At the PBEsol level, BaIrAlO6 (space group P-31c) shows a mean atomic volume of 14.2 Å3/atom. At the PET-OMat-S (machine-learned potential) level, Al1 Co1 Li1 Nb1 (space group P4̄3m) shows a mean atomic volume of 13.7 Å3/atom. According to r2SCAN, La2Cu4GeSb3 (space group P-4m2) has a mean atomic volume of 20.9 Å3/atom. At the HSEsol level, Fe2 Ni1 Pd1 Sn4 Ta4 (space group I4̄) shows a mean atomic volume of 17.5 Å3/atom. At the r2SCAN level, Bi1 Lu2 N1 (space group P4/nmm) shows a mean atomic volume of 21.9 Å3/atom. According to PET-OMat-S+D3(BJ) (machine-learned potential), In2 S8 Zn5 (space group I4̄m2) (+0.8% uniaxial strain along [110]) has a mean atomic volume of 21.4 Å3/atom. According to HSE03, Sr7Bi3O2 (space group I4/mmm) has a mean atomic volume of 30.5 Å3/atom. At the r2SCAN level, F4 K1 La1 (space group P4/mmm) shows a mean atomic volume of 17.0 Å3/atom. At the PBEsol level, MnVPt6Ni (space group Fmm2) shows a mean atomic volume of 14.0 Å3/atom. According to rev-vdW-DF2, CSe2 (space group P42/mnm) (at 3 GPa) has a mean atomic volume of 23.6 Å3/atom. According to AM05, Ni3GaC (space group Pm-3m) has a mean atomic volume of 10.4 Å3/atom. According to HSE06, NpAl3 (space group Pm-3m) (remark: not the ground state) has a mean atomic volume of 19.1 Å3/atom.